Computed values

| formula | system | theory | remark | result |
|---|---|---|---|---|
| amorphous Ga-Zn oxide (Ga:Zn = 1:5) | O atom (bonded to 1 Ga and 3 Zn at 1.93 to 2.16 Å), defect-free, quenched sample 6 | HSE06 on r2SCAN geometries | such values missed their lab check; a learned potential made the glass; the sign means little, as η is near 1 | nuclear quadrupole coupling constant C_Q of ¹⁷O 4.13 MHz |
| amorphous In-Ga oxide (In:Ga = 3:1) | O atom (bonded to 2 In and 1 Ga; 3.69 Å from the defect) at an O vacancy holding one H (charge -1; as H on metal; the missing O was bonded to 2 In and 2 Ga; nearest metals Ga at 1.8 Å, In at 2.3 Å, In at 2.6 Å, Ga at 3.4 Å and Ga at 3.5 Å) | r2SCAN | such values missed their lab check; a learned potential made the glass; the structure isn't a minimum in HSE06; it may ionize in a larger cell; metals trap two of the electrons, and in HSE06 such forms are almost never as stable as charge +1; includes a lasting rearrangement of the glass | nuclear quadrupole coupling constant C_Q of ¹⁷O 5.46 MHz; electric-field-gradient (EFG) asymmetry η 0.18 |
| In-Zn-O in the amorphous phase (In:Zn at. ratio 1:2) | O atom (bonded to 1 In and 3 Zn; 3.36 Å from the defect) at an O vacancy with one H 2.9 Å away (charge -1; as H on metal; the missing O was bonded to 4 Zn; the metals nearest to the vacant site are Zn at 1.5 Å, Zn at 1.6 Å, Zn at 1.8 Å, Zn at 2.3 Å and Zn at 3.2 Å) | HSE06 on r2SCAN geometries | such values missed their lab check; a learned potential made the glass; it may ionize in a larger cell; metals trap two of the electrons, and in HSE06 such forms are almost never as stable as charge +1 | nuclear quadrupole coupling constant C_Q of ¹⁷O -1.52 MHz |
| Ga$_{2}$O$_{3}$ with an amorphous structure | O atom (bonded to 3 Ga at 1.86 to 1.92 Å), quenched sample no. 5, free of defects | HSE06 on r2SCAN geometries | such values missed their lab check; a learned potential made the glass | nuclear quadrupole coupling constant C_Q of ¹⁷O 5.79 MHz |
| amorphous In-Ga oxide (In:Ga = 2:1) | O atom (bonded to 4 In; 3.13 Å from the defect) at interstitial H (charge -1; as a hydroxyl; nearest metals Ga at 2.6 Å, In at 2.7 Å, In at 2.7 Å, In at 2.8 Å and Ga at 3.0 Å) | LAK on r2SCAN geometries | such values missed their lab check; a learned potential made the glass; it may ionize in a larger cell; metals trap two of the electrons, and in HSE06 such forms are almost never as stable as charge +1 | nuclear quadrupole coupling constant C_Q of ¹⁷O 2.82 MHz |
| In-Ga-O in the amorphous phase (In:Ga at. ratio 1:1) | O atom (bonded to 2 In and 1 Ga; 2.72 Å from the defect) at an O vacancy (charge +2; the missing O was bonded to 1 In and 2 Ga; nearest metals Ga at 1.8 Å, In at 1.9 Å, Ga at 2.9 Å, Ga at 3.2 Å and In at 3.7 Å) | r2SCAN | such values missed their lab check; a learned potential made the glass | nuclear quadrupole coupling constant C_Q of ¹⁷O 5.47 MHz; electric-field-gradient (EFG) asymmetry η 0.56 |
| Ga-Zn-O in the amorphous phase (Ga:Zn at. ratio 5:1) | O atom (bonded to 2 Ga and 1 Zn; 3.80 Å from the defect) at an O vacancy with one H 2.4 Å away (charge -1; as H on metal; the missing O was bonded to 2 Ga and 1 Zn; the metals nearest to the vacant site are Ga at 1.5 Å, Zn at 1.7 Å, Ga at 2.1 Å, Ga at 2.6 Å and Ga at 2.9 Å) | r2SCAN | such values missed their lab check; a learned potential made the glass; metals trap two of the electrons | nuclear quadrupole coupling constant C_Q of ¹⁷O 5.17 MHz; electric-field-gradient (EFG) asymmetry η 0.60 |
| Ga-Zn-O in the amorphous phase (Ga:Zn at. ratio 1:2) | O atom (bonded to 2 Ga and 2 Zn; 3.40 Å from the defect) at interstitial H (charge +1; as a hydroxyl; nearest metals Ga at 2.5 Å, Zn at 2.6 Å, Zn at 2.7 Å, Ga at 2.8 Å and Zn at 3.0 Å) | HSE06 on r2SCAN geometries | such values missed their lab check; a learned potential made the glass; includes a lasting rearrangement of the glass | nuclear quadrupole coupling constant C_Q of ¹⁷O 3.27 MHz |
| amorphous 1:4:1 indium-gallium-zinc oxide | O atom (bonded to 2 In and 2 Ga; to 2 In and 1 Ga without the defect; 3.20 Å from the defect) at interstitial H (charge -1; as H on metal; nearest metals Ga at 1.8 Å, In at 1.9 Å, Ga at 2.2 Å, Ga at 3.2 Å and Ga at 3.3 Å) | HSE06 on r2SCAN geometries | such values missed their lab check; a learned potential made the glass; usually not the lowest form at this charge; includes a lasting rearrangement of the glass | nuclear quadrupole coupling constant C_Q of ¹⁷O 2.86 MHz |
| In-Zn-O in the amorphous phase (In:Zn at. ratio 1:1) | O atom (bonded to 1 In and 3 Zn; 2.96 Å from the defect) at an O vacancy holding one H (charge -1; as H on metal; the missing O was bonded to 3 In; nearest metals In at 2.1 Å, In at 2.2 Å, In at 2.3 Å, Zn at 3.1 Å and Zn at 3.2 Å) | HSE06 on r2SCAN geometries | such values missed their lab check; a learned potential made the glass; it may ionize in a larger cell; metals trap two of the electrons, and in HSE06 such forms are almost never as stable as charge +1 | nuclear quadrupole coupling constant C_Q of ¹⁷O -1.54 MHz |
| Ga-Zn-O in the amorphous phase (Ga:Zn at. ratio 2:1) | O atom (bonded to 3 Ga and 1 Zn; to 2 Ga and 1 Zn without the defect; 3.07 Å from the defect) at an O vacancy holding one H (charge +1; as H on metal; the missing O was bonded to 2 Ga and 1 Zn; nearest metals Ga at 1.7 Å, Zn at 1.8 Å, Ga at 3.0 Å, Zn at 3.3 Å and Ga at 3.5 Å) | LAK on r2SCAN geometries | such values missed their lab check; a learned potential made the glass | nuclear quadrupole coupling constant C_Q of ¹⁷O 2.12 MHz |
| amorphous 3:1:2 indium-gallium-zinc oxide | O atom (bonded to 4 In; 3.86 Å from the defect) at an O vacancy holding two H (charge 0; as two H on metals; the missing O was bonded to 1 In and 2 Zn; nearest metals Zn at 2.0 Å, In at 2.0 Å, Zn at 2.3 Å, In at 3.2 Å and Ga at 3.5 Å) | r2SCAN | such values missed their lab check; a learned potential made the glass | nuclear quadrupole coupling constant C_Q of ¹⁷O 2.71 MHz; electric-field-gradient (EFG) asymmetry η 0.65 |
| amorphous 5:1:6 indium-gallium-zinc oxide | O atom (bonded to 2 In and 2 Zn at 1.99 to 2.21 Å), quenched sample no. 5, free of defects | HSE06 on r2SCAN geometries | such values missed their lab check; a learned potential made the glass | nuclear quadrupole coupling constant C_Q of ¹⁷O -2.02 MHz |
| amorphous InGaZnO4 (cooled at 270 K/ps) | O atom (neighbours Ga at 1.92 Å (which has 4 O), Zn at 2.16 Å (4 O), In at 2.16 Å (6 O), In at 2.23 Å (5 O); 1.53 Å from the defect) at an O vacancy (charge +2; the missing O was bonded to 1 In and 2 Ga; nearest metals Ga at 2.0 Å, In at 2.1 Å, In at 2.8 Å, Ga at 3.0 Å and Ga at 3.1 Å) | r2SCAN | such values missed their lab check; a learned potential made the glass | nuclear quadrupole coupling constant C_Q of ¹⁷O 1.76 MHz; electric-field-gradient (EFG) asymmetry η 0.20 |
| In-Ga-O in the amorphous phase (In:Ga at. ratio 1:2) | O atom (bonded to 1 In and 2 Ga; 2.44 Å from the defect) at an O vacancy (charge 0; the missing O was bonded to 3 Ga; nearest metals Ga at 1.5 Å, In at 2.2 Å, Ga at 2.8 Å, Ga at 2.9 Å and Ga at 3.4 Å) | HSE06 on r2SCAN geometries | such values missed their lab check; a learned potential made the glass | nuclear quadrupole coupling constant C_Q of ¹⁷O -6.06 MHz |
| amorphous In-Ga-Zn oxide (In:Ga:Zn = 3:2:1) | O atom (bonded to 3 In and 1 Ga at 2.13 to 2.26 Å), defect-free, quenched sample 3 | r2SCAN | such values missed their lab check; a learned potential made the glass | nuclear quadrupole coupling constant C_Q of ¹⁷O 2.53 MHz; electric-field-gradient (EFG) asymmetry η 0.84 |